Compound  Space group  Theory  Lowest zone-center optical phonon frequency (negative if imaginary) [cm-1]
Cd2ZnTe3  #119  r²SCAN  35.63